We ran transition-state theory on rev-vdW-DF2//r2SCAN+rVV10 on the reaction [C4H7O]* + MoCl5 → Cl* + [C4H7O]MoCl4* at a full inhibitor layer of butanal (bound by butanal → C4H7O* + ½ H2; 6.1 per nm²), less one molecule per cell, on Co (0001), bare (1.47 nm² supercell, gas pressure 10 Pa) (remark: not checked against measurements; from a constrained structure, not a true saddle; the adsorbed precursor is ionized, so this holds only at about one per cell; the reference layer relaxed to a lower form; the top may be a constrained point on the way into the layer; with estimated vibrations) and found that its log10[k(400 °C)/s⁻¹] for the adsorbed precursor state reacting is 3.6.

We ran transition-state theory on rev-vdW-DF2//r2SCAN+rVV10 on the reaction [C5H14NSi]* + Hf(NMe2)4 → NMe2* + [C5H14NSi]Hf(NMe2)3* (Hf(NMe2)4 = tetrakis(dimethylamido)hafnium) at a full inhibitor layer of (dimethylamino)trimethylsilane (bound by SiMe3(NMe2) → SiC5H14N* + ½ H2; 2.0 per nm²) on Rh (111), bare (0.99 nm² supercell, gas pressure 10 Pa) (remark: not checked against measurements; from a constrained structure, not a true saddle; its electronic state is in doubt; r2SCAN+rVV10's magnetism here may be an artefact; with estimated vibrations) and found that its log10[k(250 °C)/s⁻¹] for the adsorbed precursor state reacting is -28.7.

We ran transition-state theory on optB88-vdW//r2SCAN+rVV10 on the reaction [C9H21NO3Si]H* + Hf(NMe2)4 → [C9H21NO3Si]Hf(NMe2)3* + HNMe2 (Hf(NMe2)4 = tetrakis(dimethylamido)hafnium) at a full inhibitor layer of (3-aminopropyl)triethoxysilane (bound by APTES → SiC9H22NO3* + H*; 1.7 per nm²), less one molecule per cell, on a-Si3N4 surface bearing 4.3 NH2 groups and 4.3 NH groups per nm² (1.16 nm² supercell, gas pressure 10 Pa) (remark: not checked against measurements; its edge-sharing tetrahedra may be unusually reactive; one patch of a glass that a learned potential made; the slab has a lower form; with estimated vibrations) and found that its log10[k(250 °C)/s⁻¹] for the adsorbed precursor state reacting is -1.6.

When the reaction [C2H3O2]* + HfCp(OMe)3 → OMe* + [C2H3O2]Hf(C5H5)(OMe)2* (HfCp(OMe)3 = (cyclopentadienyl)trimethoxohafnium) at a full inhibitor layer of acetic acid (bound by AcOH → C2H3O2* + ½ H2; 7.4 per nm²), less one molecule per cell, on W (110), bare (1.48 nm² supercell, gas pressure 10 Pa) is calculated with transition-state theory on rev-vdW-DF2//r2SCAN+rVV10 (remark: not checked against measurements; from a constrained structure, not a true saddle; with estimated vibrations), the log10[k(250 °C)/s⁻¹] for the adsorbed precursor state reacting is -40.9.

When the reaction Ru(tmm)(CO)3 → C7H5O3Ru* + H* (by C-H scission; Ru(tmm)(CO)3 = tricarbonyl(trimethylenemethane)ruthenium) at a full inhibitor layer of 1-hexene (bound by BuCHCH2 → C6H11* + ½ H2; 4.4 per nm²) on Ru (0001), bare (1.57 nm² supercell, gas pressure 10 Pa) is calculated with transition-state theory on rev-vdW-DF2//r2SCAN+rVV10 (remark: not checked against measurements; an unconfirmed saddle; the inhibitors move aside, over an unknown barrier; with estimated vibrations), the log10[k(250 °C)/s⁻¹] for the adsorbed precursor state reacting is -8.2.

We ran transition-state theory on HSE06-D3(BJ)//r2SCAN+rVV10 on the reaction O-[C4H12NSi]* + Hf(NEtMe)4 → O-Hf(NEtMe)3* + [C4H12NSi]NEtMe (Hf(NEtMe)4 = tetrakis(ethylmethylamido)hafnium) at a full inhibitor layer of bis(dimethylamino)dimethylsilane (bound by SiMe2(NMe2)2 + H* → SiC4H12N* + C2H7N; 1.7 per nm²) on a-HfO2 (6.7 OH/nm²) (1.19 nm² supercell, gas pressure 10 Pa) (remark: not checked against measurements; a higher saddle may lie on the way; from a constrained structure, not a true saddle; one patch of a glass that a learned potential made; other bonds change too; the true top may be higher; with estimated vibrations) and found that its log10[k(250 °C)/s⁻¹] for the adsorbed precursor state reacting is -8.8.

We ran transition-state theory on optB88-vdW//r2SCAN+rVV10 on the reaction [C8H11O2Si]* + Mo(CO)6 → [C8H11O2Si]Mo(CO)5* + CO at a full inhibitor layer of trimethoxy(phenyl)silane (bound by SiPh(OMe)3 + H* → SiC8H11O2* + CH4O; 1.8 per nm²), less one molecule per cell, on amorphous Al2O3 with 7.2 OH per nm² (1.11 nm² cell, gas at 10 Pa) (remark: not checked against measurements; one patch of a glass that a learned potential made; the slab has a lower form; with estimated vibrations) and found that its log10[k(250 °C)/s⁻¹] for the adsorbed precursor state reacting is -1.6.

When the reaction O-H* + RuCp2 → O-Ru(C5H5)* + CpH (RuCp2 = bis(cyclopentadienyl)ruthenium) on amorphous MoO3, OH coverage 4.1 nm⁻² (native MoOx model) (1.46 nm² supercell, gas pressure 10 Pa) is calculated with transition-state theory on optB88-vdW//r2SCAN+rVV10 (remark: r2SCAN+rVV10 missed its lab check on sticking probabilities; a structure isn't fully relaxed; an electron probably moves on adsorption; an upper limit; from a constrained structure, not a true saddle; its electronic state is in doubt; one patch of a glass that a learned potential made; the adsorbed molecule is an ion; with estimated vibrations), the log10[k(250 °C)/s⁻¹] for the adsorbed precursor state reacting is -6.9.

We ran transition-state theory on rev-vdW-DF2//r2SCAN+rVV10 on the reaction [C4H11O3Si]* + Ru(tmm)(CO)3 → [C4H11O3Si]Ru(tmm)(CO)2* + CO (Ru(tmm)(CO)3 = tricarbonyl(trimethylenemethane)ruthenium) at a full inhibitor layer of butyltrihydroxysilane (bound by Si(nBu)(OH)3 → SiC4H11O3* + ½ H2; 5.4 per nm²) on Cu (111), bare (1.48 nm² supercell, gas pressure 10 Pa) (remark: not checked against measurements; from a constrained structure, not a true saddle; the reference layer relaxed to a lower form; with estimated vibrations) and found that its log10[k(250 °C)/s⁻¹] for the adsorbed precursor state reacting is -48.3.

We ran transition-state theory on HSE06-D3(BJ)//r2SCAN+rVV10 on the reaction Mo(MeCp)(CO)2(NO) → Mo(MeCp)(CO)(NO)* + CO (Mo(MeCp)(CO)2(NO) = dicarbonyl(methylcyclopentadienyl)(nitrosyl)molybdenum) on a-Ta2O5 (4.7 OH/nm²) (1.27 nm² supercell, gas pressure 10 Pa) (remark: r2SCAN+rVV10 missed its lab check on sticking probabilities; one patch of a glass that a learned potential made; other bonds change too; the slab has a lower form; with estimated vibrations) and found that its log10[k(250 °C)/s⁻¹] for the adsorbed precursor state reacting is -2.5.

We ran transition-state theory on rev-vdW-DF2//r2SCAN+rVV10 on the reaction MoO2Cl2 → MoO2Cl* + Cl* at a full inhibitor layer of butylphosphonic acid (bound by BuPO3H2 → PC4H10O3* + H*; 2.8 per nm²) on wurtzite CoO(0001) with 5.7 bridging OH per nm² (a model of cobalt's native oxide) (1.40 nm² cell, gas at 10 Pa) (remark: not checked against measurements; this method nearly closes the oxide's gap; with estimated vibrations) and found that its log10[k(400 °C)/s⁻¹] for the adsorbed precursor state reacting is 5.2.

When the reaction HfCp(NMe2)3 → Hf(C5H5)(NMe2)2* + NMe2* (with further changes of bonds; HfCp(NMe2)3 = (cyclopentadienyl)tris(dimethylamido)hafnium) on a-InGaZnO4 (6.9 OH/nm²) (1.16 nm² supercell, gas pressure 10 Pa) is calculated with transition-state theory on HSE06-D3(BJ)//r2SCAN+rVV10 (remark: r2SCAN+rVV10 missed its lab check on sticking probabilities; a lower path may exist; crowded by its periodic images; one patch of a glass that a learned potential made; the slab has a lower form; with estimated vibrations), the log10[k(250 °C)/s⁻¹] for the adsorbed precursor state reacting is 1.7.

When the reaction O-H* + MoCl5 → O-MoCl4* + HCl at a full inhibitor layer of butanethiol (bound by BuSH + OH* → C4H9S* + H2O; 5.8 per nm²) on hydroxyl-covered hexagonal La2O3(0001) (OH coverage 10.0 nm⁻²) (1.20 nm² supercell, gas pressure 10 Pa) is calculated with transition-state theory on HSE06-D3(BJ)//r2SCAN+rVV10 (remark: not checked against measurements; from a constrained structure, not a true saddle; its electronic state is in doubt; the slab has a lower form; the surface has many forms, and lower ones may exist; with estimated vibrations), the log10[k(400 °C)/s⁻¹] for the adsorbed precursor state reacting is -19.4.

We ran transition-state theory on optB88-vdW//r2SCAN+rVV10 on the reaction [C6H5N]H* + Y(MeCp)3 → [C6H5N]Y(MeCp)2* + MeCpH (Y(MeCp)3 = tris(methylcyclopentadienyl)yttrium) at a full inhibitor layer of aniline (bound by aniline → C6H6N* + ½ H2; 4.5 per nm²), less one molecule per cell, on TiN (100), bare (1.78 nm² supercell, gas pressure 10 Pa) (remark: not checked against measurements; from a constrained structure, not a true saddle; with estimated vibrations) and found that its log10[k(250 °C)/s⁻¹] for the adsorbed precursor state reacting is -23.9.

We ran transition-state theory on ωB97M-V//r2SCAN+rVV10 on the reaction O-[C10H23Si]* + Hf(NMe2)4 → O-Hf(NMe2)3* + [C10H23Si]NMe2 (Hf(NMe2)4 = tetrakis(dimethylamido)hafnium) at a full inhibitor layer of (dimethylamino)dimethyl(octyl)silane (bound by SiMe2(nOct)(NMe2) + H* → SiC10H23* + C2H7N; 2.8 per nm²), less one molecule per cell, on a-SiO2 (4.1 OH/nm²) (1.45 nm² supercell, gas pressure 10 Pa) (remark: not checked against measurements; a higher saddle may lie on the way; an unconfirmed saddle; one patch of a glass that a learned potential made; the reference layer relaxed to a lower form; the slab has a lower form; with estimated vibrations) and found that its log10[k(250 °C)/s⁻¹] for the adsorbed precursor state reacting is -14.6.

We ran transition-state theory on rev-vdW-DF2//r2SCAN+rVV10 on the reaction C5H13O2Si* + H2O → C5H14O3Si + H* at a full inhibitor layer of trimethoxy(propyl)silane (bound by Si(nPr)(OMe)3 → SiC5H13O2* + CH3O*; 1.3 per nm²) on bare C54-TiSi2(001) slab (1.57 nm² supercell, gas pressure 10 Pa) (remark: r2SCAN+rVV10 missed its lab check on layers' densities and losses; a higher saddle may lie on the way; other bonds change too; the slab has a lower form; with estimated vibrations) and found that its log10[k(250 °C)/s⁻¹] for the adsorbed precursor state reacting is 5.6.

We ran transition-state theory on rev-vdW-DF2//r2SCAN+rVV10 on the reaction Ta(NtBu)(NMe2)3 → Ta(NtBu)(NMe2)2* + NMe2* (Ta(NtBu)(NMe2)3 = (tert-butylimido)tris(dimethylamido)tantalum) at a full inhibitor layer of butanethiol (bound by BuSH → C4H9S* + ½ H2; 5.9 per nm²), less one molecule per cell, on Mo (110), bare (1.54 nm² supercell, gas pressure 10 Pa) (remark: not checked against measurements; from a constrained structure, not a true saddle; its electronic state is in doubt; the inhibitors move aside, over an unknown barrier; with estimated vibrations) and found that its log10[k(250 °C)/s⁻¹] for the adsorbed precursor state reacting is -49.3.

We ran transition-state theory on optB88-vdW//r2SCAN+rVV10 on the reaction Si(nPr)(OMe)3 → C6H15O3Si* + H* (by C-H scission, with the H going to the surface's N; Si(nPr)(OMe)3 = trimethoxy(propyl)silane) on bare TaN(100) (cubic, distorted) (1.54 nm² supercell, gas pressure 10 Pa) (remark: r2SCAN+rVV10 missed its lab check on sticking probabilities; a structure isn't fully relaxed; its electronic state is in doubt; the ideal slab's distortion is peculiar to this cell; with estimated vibrations) and found that its log10[k(250 °C)/s⁻¹] for the adsorbed precursor state reacting is -3.4.

When the reaction Hf(NMe2)4 → Hf(NMe2)3* + NMe2* (Hf(NMe2)4 = tetrakis(dimethylamido)hafnium) at a full inhibitor layer of pyridine (bound by pyridine → C5H4N* + ½ H2; 4.2 per nm²), less one molecule per cell, on Pt (111), bare (1.67 nm² supercell, gas pressure 10 Pa) is calculated with transition-state theory on rev-vdW-DF2//r2SCAN+rVV10 (remark: not checked against measurements; from a constrained structure, not a true saddle; with estimated vibrations), the log10[k(250 °C)/s⁻¹] for the adsorbed precursor state reacting is -15.4.

When the reaction Si-H* + Ru(tmm)(CO)3 → Si-Ru(CO)3(tmm·H)* (Ru(tmm)(CO)3 = tricarbonyl(trimethylenemethane)ruthenium) at a full inhibitor layer of (dimethylamino)trimethylsilane (bound by SiMe3(NMe2) + H* → SiC3H9* + C2H7N; 3.4 per nm²) on Si(100)-(2×1), with one OH and one H on each dimer, and every OH on the same side of the row (1.18 nm² cell, gas at 10 Pa) is calculated with transition-state theory on HSE06-D3(BJ)//r2SCAN+rVV10 (remark: not checked against measurements; a surface atom is drawn up, over an unknown barrier; an electron may have moved between the precursor and the surface; from a constrained structure, not a true saddle; its electronic state is in doubt; other bonds change too; with estimated vibrations), the log10[k(250 °C)/s⁻¹] for the adsorbed precursor state reacting is -50.6.

When the reaction HfCp(OMe)3 → Hf(OMe)3* + C5H5* (HfCp(OMe)3 = (cyclopentadienyl)trimethoxohafnium) on disordered RuO2 adlayer on Ru(0001) with surface OH coverage of 3.8 per nm² (model of native RuOx on Ru) (1.57 nm² supercell, gas pressure 10 Pa) is calculated with transition-state theory on rev-vdW-DF2//r2SCAN+rVV10 (remark: this method missed its lab check on sticking probabilities; a lower path may exist; includes a change of the surface's moments; includes a rearrangement of the surface; its electronic state is in doubt; one patch of a glass that a learned potential made; with estimated vibrations), the log10[k(250 °C)/s⁻¹] for the adsorbed precursor state reacting is -2.1.

We ran transition-state theory on optB88-vdW//r2SCAN+rVV10 on the reaction HfCp(NMe2)3 → Hf(C5H5)(NMe2)2* + NMe2* (HfCp(NMe2)3 = (cyclopentadienyl)tris(dimethylamido)hafnium) on bare WC(0001), W termination (0.88 nm² supercell, gas pressure 10 Pa) (remark: r2SCAN+rVV10 missed its lab check on sticking probabilities; crowded by its periodic images; with estimated vibrations) and found that its log10[k(250 °C)/s⁻¹] for the adsorbed precursor state reacting is 4.1.

We ran transition-state theory on optB88-vdW//r2SCAN+rVV10 on the reaction O-[C3H9Si]* + Ru(EtCp)2 → O-Ru(EtCp)* + [C3H9Si]EtCp (Ru(EtCp)2 = bis(ethylcyclopentadienyl)ruthenium) at a full inhibitor layer of (dimethylamino)trimethylsilane (bound by SiMe3(NMe2) + H* → SiC3H9* + C2H7N; 2.8 per nm²) on ZnO(0001) (wurtzite, hydroxylated, bridging OH 5.6/nm²) (1.44 nm² supercell, gas pressure 10 Pa) (remark: not checked against measurements; from a constrained structure, not a true saddle; the polar slab has an unscreened field; with estimated vibrations) and found that its log10[k(250 °C)/s⁻¹] for the adsorbed precursor state reacting is -42.5.